Relaxed structures from a DFT study of Mg on Si's site next to interstitial Cu in SiO2 (P3221)

They can include metastable forms and reference structures, such as a clean host or a free molecule. Learned potentials proposed many of the starting structures, and made any amorphous part.

A periodic cell (CuMgO96Si47, charge -1), relaxed in HSE06:
145
Lattice="-12.4556 4.3147 0 -2.4911 -12.9442 0 7.4733 4.3147 10.9336" pbc="T T T"
Si -6.192 -10.693 0.01
Si -11.131 -2.076 0.034
Si -6.171 -2.037 -0.001
Si -1.166 -2.043 0.003
Si -3.733 -6.332 0.121
O -7.206 -6.375 0.471
O -4.717 -1.759 0.614
O -4.77 -10.403 0.712
O -12.239 -6.113 0.716
O -12.19 2.522 0.706
O -7.223 2.514 0.671
O -2.295 -6.048 0.811
O -9.74 -1.781 0.788
O -2.279 -11.157 1.096
O -9.743 -6.863 1.07
O -12.245 -2.553 1.103
O -7.223 -2.454 1.145
O -2.229 -2.447 1.124
O -9.705 1.817 1.069
O -4.761 1.775 1.13
O -4.781 -6.845 1.217
Si -3.692 -10.873 1.815
Si -6.31 -6.735 1.793
Si -11.139 -6.566 1.807
Si -1.184 -6.571 1.846
Si -3.705 -2.259 1.782
Si -6.201 2 1.816
Si -11.105 2.088 1.808
Si -8.632 -2.235 1.888
O -6.752 -8.224 2.326
O -4.169 -3.608 2.45
O -11.613 -7.916 2.548
O -9.092 -3.638 2.521
O -6.708 0.619 2.469
O -1.687 0.714 2.523
O -1.669 -7.91 2.583
O -11.562 0.731 2.559
O -3.518 -9.736 2.938
O -6.532 -5.718 2.943
O -10.979 -5.401 2.907
O -3.589 -1.052 2.87
O 1.475 -1.077 2.928
O -0.948 -5.411 2.959
O -8.556 -1.095 3.03
O -6.129 3.081 3.01
Si -7.618 -8.73 3.584
Si -10.004 -4.342 3.637
Si -2.63 -0.013 3.609
Si -2.622 -8.623 3.677
Mg -5.531 -4.337 3.655
Si 0.016 -4.333 3.666
Si -7.628 0.057 3.68
Si -10.076 4.355 3.655
Cu -2.834 -3.992 3.881
O -8.592 1.238 4.238
O -8.522 -7.605 4.305
O -10.925 -3.222 4.349
O 1.409 1.139 4.319
O -3.6 -7.574 4.381
O -0.999 -3.284 4.414
O -6.487 -2.922 4.379
O -3.54 1.052 4.395
O -1.647 -0.749 4.669
O -4.169 3.574 4.721
O -1.663 -9.304 4.788
O -9.13 -5.076 4.765
O 0.923 -5.022 4.785
O -9.192 3.697 4.832
O -4.192 -5.03 4.904
O -6.745 -0.407 4.944
Si -8.626 -6.453 5.426
Si -3.703 -6.4 5.503
Si 1.39 -6.406 5.481
Si -1.183 -2.044 5.484
Si -6.277 -1.879 5.505
Si -3.704 2.234 5.474
Si -8.69 2.294 5.452
Si 1.299 2.264 5.473
O -2.207 -6.233 6.126
O -4.749 -1.723 6.081
O -7.214 -6.21 6.162
O -9.672 -1.78 6.208
O 0.23 -1.776 6.188
O -7.276 2.53 6.183
O -2.287 2.515 6.189
O 2.726 2.472 6.187
O -7.227 6.04 6.543
O 0.298 -6.9 6.556
O -2.282 -2.486 6.565
O 2.702 -2.546 6.553
O -4.784 1.796 6.592
O 0.216 1.791 6.57
O -4.702 -6.931 6.671
O -7.149 -2.228 6.845
Si -1.144 -6.666 7.239
Si -3.741 -2.21 7.226
Si -6.146 -6.615 7.299
Si 1.307 -2.255 7.301
Si 3.833 2.038 7.283
Si -6.209 2.059 7.298
Si -1.203 2.053 7.285
Si -8.642 -2.149 7.396
O -4.213 -3.569 7.949
O -1.623 -8.021 7.965
O 3.36 -7.864 8.046
O 0.791 -3.605 8.008
O -6.72 0.722 8.031
O -1.672 0.678 7.978
O -4.149 4.989 8.044
O 3.345 0.72 8.072
O -1.019 -5.499 8.338
O 4.003 3.242 8.343
O -6.043 -5.414 8.379
O -3.593 -1.063 8.359
O 1.476 -1.088 8.393
O -6.048 3.215 8.416
O -1.067 3.199 8.408
O 3.771 -5.311 8.531
Si 2.413 -8.611 9.11
Si -0.157 -4.364 9.076
Si -5.108 -4.3 9.069
Si -2.606 -0.024 9.09
Si -5.098 4.295 9.138
Si -0.111 4.304 9.086
Si -7.639 0.05 9.176
Si 2.372 0.017 9.155
O -1.219 -3.336 9.714
O 1.443 -7.553 9.844
O -6.04 -3.225 9.823
O 1.386 1.108 9.816
O -1.035 5.441 9.756
O 3.942 -3.149 9.923
O -3.485 1.084 9.858
O -6.025 5.399 9.851
O -4.142 -4.993 10.168
O 0.771 -5.039 10.209
O -1.666 -0.782 10.152
O -6.665 -0.694 10.229
O 0.797 3.634 10.228
O 5.856 3.627 10.199
O 3.259 -0.67 10.309
O -4.164 3.589 10.25
Si -1.218 -2.171 10.837
Si -6.182 -2.061 10.927
Si -1.166 6.591 10.879

A periodic cell (CuMgO96Si47, charge -1), relaxed in DD-r2SCAN (41.7% exact exchange):
145
Lattice="-12.2604 4.2471 0 -2.4521 -12.7414 0 7.3562 4.2471 10.7833" pbc="T T T"
Si -6.073 -10.5 0.005
Si -10.941 -2.02 0.036
Si -1.131 -1.986 0.01
Si -3.659 -6.21 0.118
O -7.05 -6.256 0.446
O -4.592 -1.722 0.57
O -7.046 2.48 0.625
O -4.641 -10.229 0.662
O -11.989 -6.014 0.668
O -9.533 -1.752 0.735
O -11.947 2.483 0.662
O -2.21 -5.957 0.764
O -2.188 -10.977 1.127
O -9.535 -6.769 1.097
O -11.999 -2.516 1.135
O -4.628 1.736 1.144
O -9.491 1.805 1.096
O -4.665 -6.736 1.231
O -7.057 -2.41 1.165
O -2.144 -2.415 1.153
Si -3.619 -10.722 1.791
Si -6.193 -6.643 1.771
Si -10.944 -6.489 1.786
Si -1.148 -6.489 1.827
Si -3.636 -2.254 1.752
Si -6.075 1.949 1.789
Si -10.907 2.033 1.785
Si -8.476 -2.211 1.865
O -6.651 -8.122 2.271
O -4.116 -3.607 2.364
O -6.612 0.58 2.409
O -1.689 0.66 2.438
O -11.458 -7.837 2.474
O -1.665 -7.824 2.518
O -8.965 -3.606 2.461
O -11.376 0.664 2.473
O -3.492 -9.624 2.943
O -6.447 -5.663 2.931
O -10.819 -5.359 2.907
O -3.551 -1.095 2.877
O 1.423 -1.105 2.935
O -0.956 -5.355 2.96
O -8.449 -1.092 3.012
O -6.033 3.001 2.993
Si -7.511 -8.587 3.535
Si -2.609 -8.488 3.633
Si -9.864 -4.273 3.593
Mg -5.462 -4.266 3.6
Si 0.013 -4.262 3.612
Si -2.615 -0.014 3.555
Si -7.524 0.062 3.629
Si -9.944 4.283 3.608
Cu -2.788 -3.976 3.812
O -8.418 -7.457 4.212
O 1.368 1.158 4.233
O -8.469 1.253 4.158
O -3.568 -7.412 4.291
O -0.975 -3.176 4.301
O -10.777 -3.14 4.263
O -6.392 -2.829 4.272
O -3.516 1.08 4.285
O -1.639 -0.682 4.645
O -8.992 -4.958 4.737
O -4.113 3.568 4.693
O -1.662 -9.12 4.763
O 0.902 -4.904 4.755
O -9.062 3.676 4.797
O -4.156 -4.911 4.886
O -6.65 -0.365 4.897
Si -8.468 -6.334 5.35
Si -3.639 -6.277 5.436
Si 1.386 -6.286 5.41
Si -1.14 -1.984 5.402
Si -6.157 -1.828 5.417
Si -3.627 2.223 5.395
Si -8.533 2.283 5.381
Si 1.297 2.251 5.403
O -7.047 -6.119 6.045
O -2.132 -6.121 6.004
O -4.631 -1.69 5.959
O -9.468 -1.755 6.093
O 0.276 -1.735 6.076
O 2.737 2.445 6.062
O -7.11 2.505 6.067
O -2.194 2.467 6.06
O 0.336 -6.783 6.508
O -2.205 -2.459 6.488
O 2.713 -2.503 6.502
O -4.657 1.772 6.537
O 0.271 1.761 6.528
O -7.06 5.943 6.489
O -4.577 -6.831 6.624
O -6.989 -2.215 6.758
Si -1.118 -6.575 7.14
Si -3.666 -2.199 7.116
Si -6.031 -6.537 7.206
Si 1.303 -2.241 7.204
Si -6.093 2.011 7.2
Si -1.164 1.997 7.188
Si 3.791 1.984 7.181
Si -8.477 -2.149 7.288
O -1.626 -7.931 7.814
O -4.165 -3.552 7.801
O 0.76 -3.596 7.85
O -1.659 0.627 7.837
O -8.954 -3.546 7.895
O -6.629 0.674 7.888
O 3.267 0.664 7.914
O -4.098 4.865 7.904
O -5.965 -5.369 8.306
O -1.038 -5.448 8.268
O -3.55 -1.087 8.272
O 1.427 -1.116 8.327
O -5.974 3.127 8.344
O -1.076 3.114 8.33
O 3.925 3.147 8.273
O 3.717 -5.279 8.439
Si -0.177 -4.295 8.95
Si -5.046 -4.229 8.945
Si 2.361 -8.476 8.986
Si -2.589 -0.022 8.968
Si 2.314 0.015 9.029
Si -5.042 4.231 9.021
Si -0.134 4.239 8.96
Si -7.536 0.049 9.05
O -1.207 -3.231 9.549
O -1.038 5.395 9.592
O 1.408 -7.386 9.66
O -5.967 -3.133 9.656
O 3.852 -3.066 9.747
O -3.46 1.113 9.678
O 1.35 1.129 9.65
O -5.955 5.364 9.677
O -4.083 -4.867 10.062
O 0.74 -4.918 10.101
O -1.667 -0.723 10.065
O -6.572 -0.636 10.134
O 0.772 3.621 10.116
O 5.744 3.619 10.112
O 3.2 -0.617 10.196
O -4.125 3.579 10.162
Si -1.18 -2.109 10.696
Si -1.12 6.518 10.73
Si -6.064 -2.004 10.782
Si 1.3 2.269 10.782

A periodic cell (CuMgO96Si47, charge -1), relaxed in r2SCAN:
145
Lattice="-12.2978 4.2601 0 -2.4596 -12.7802 0 7.3787 4.2601 10.8319" pbc="T T T"
Si -6.085 -10.519 0.003
Si -13.455 -6.259 0
Si -10.968 -2.009 0.027
Si -6.069 -1.986 0.001
Si -1.125 -1.975 0.005
Si -3.669 -6.225 0.115
O -7.046 -6.253 0.429
O -4.629 -10.248 0.645
O -11.995 -6.023 0.642
O -4.579 -1.745 0.552
O -11.952 2.504 0.635
O -7.044 2.495 0.614
O -2.194 -5.97 0.741
O -9.535 -1.745 0.71
O -9.534 -6.795 1.128
O -12.01 -2.547 1.142
O -9.495 1.79 1.133
O -2.165 -11.009 1.163
O -7.055 -2.44 1.194
O -2.118 -2.431 1.177
O -4.616 1.727 1.166
O -4.659 -6.769 1.256
Si -3.624 -10.761 1.803
Si -6.209 -6.667 1.779
Si -10.973 -6.52 1.793
Si -1.145 -6.534 1.824
Si -3.632 -2.277 1.764
Si -6.084 1.944 1.8
Si -10.94 2.027 1.794
Si -8.5 -2.226 1.872
O -6.679 -8.166 2.263
O -4.121 -3.65 2.374
O -6.629 0.553 2.405
O -1.692 0.634 2.426
O -11.499 -7.894 2.457
O -1.675 -7.899 2.485
O -9.009 -3.639 2.453
O -11.433 0.638 2.462
O -10.882 -5.395 2.946
O -3.595 -1.099 2.895
O -3.538 -9.671 2.988
O -6.487 -5.693 2.959
O -0.965 -5.422 2.998
O -8.499 -1.105 3.039
O 1.398 -1.128 2.97
O -6.063 2.991 3.029
Si -7.544 -8.609 3.552
Si -2.627 -8.513 3.643
Si -9.916 -4.286 3.612
Mg -5.492 -4.284 3.62
Si -0.006 -4.292 3.628
Si -2.637 -0.01 3.567
Si -7.553 0.059 3.647
Si -9.987 4.293 3.621
Cu -2.82 -3.894 3.867
O -8.477 -7.468 4.216
O 1.355 1.18 4.227
O -8.508 1.269 4.162
O -3.583 -7.399 4.278
O -1.012 -3.186 4.309
O -10.844 -3.135 4.267
O -6.434 -2.831 4.279
O -3.546 1.11 4.279
O -1.656 -0.663 4.684
O -4.124 3.617 4.737
O -1.67 -9.12 4.803
O -9.029 -4.946 4.78
O 0.901 -4.889 4.802
O -9.095 3.709 4.835
O -4.162 -4.885 4.927
O -6.668 -0.349 4.936
Si -8.492 -6.344 5.374
Si 1.395 -6.294 5.44
Si -1.147 -1.983 5.432
Si -6.168 -1.833 5.441
Si -3.629 2.248 5.419
Si -8.551 2.299 5.406
Si 1.31 2.27 5.423
Si -3.629 -6.273 5.454
O -7.043 -6.124 6.045
O -2.104 -6.127 6.017
O -4.619 -1.691 5.967
O -9.464 -1.753 6.091
O 0.305 -1.737 6.068
O -7.105 2.534 6.076
O -2.17 2.49 6.067
O 2.774 2.469 6.066
O -7.055 5.953 6.546
O 0.369 -6.805 6.577
O -2.181 -2.468 6.562
O 2.749 -2.523 6.554
O -4.645 1.773 6.586
O 0.302 1.754 6.576
O -4.563 -6.852 6.658
O -6.98 -2.238 6.809
Si -6.039 -6.565 7.23
Si -1.113 -6.603 7.185
Si 1.31 -2.263 7.23
Si -3.675 -2.214 7.157
Si -6.104 2.013 7.233
Si -1.157 1.991 7.219
Si 3.806 1.981 7.216
Si -8.493 -2.172 7.316
O -1.632 -7.984 7.836
O -4.179 -3.591 7.826
O -1.665 0.593 7.84
O -8.986 -3.591 7.899
O 0.752 -3.639 7.855
O 3.266 0.634 7.922
O -6.654 0.654 7.9
O -4.107 4.849 7.908
O -1.071 -5.482 8.343
O -3.594 -1.103 8.337
O 3.91 3.136 8.342
O -6.003 -5.405 8.361
O 1.399 -1.141 8.381
O -6.011 3.123 8.407
O -1.093 3.098 8.394
O 3.713 -5.319 8.491
Si 2.356 -8.5 9.024
Si -0.191 -4.304 8.994
Si -5.075 -4.247 8.993
Si -2.61 -0.016 9.003
Si -0.141 4.246 9.008
Si -7.57 0.048 9.086
Si 2.303 0.01 9.065
Si -5.064 4.252 9.057
O -1.227 -3.214 9.576
O -1.062 5.419 9.623
O 1.391 -7.384 9.675
O -6.015 -3.133 9.686
O 1.324 1.143 9.67
O -3.488 1.155 9.677
O -5.99 5.412 9.684
O 3.834 -3.064 9.763
O -4.105 -4.864 10.137
O -1.681 -0.688 10.138
O 0.742 -4.899 10.169
O -6.594 -0.61 10.197
O -4.143 3.632 10.234
O 0.776 3.654 10.192
O 5.758 3.669 10.182
O 3.201 -0.595 10.258
Si -1.177 -2.095 10.748
Si -1.12 6.539 10.787
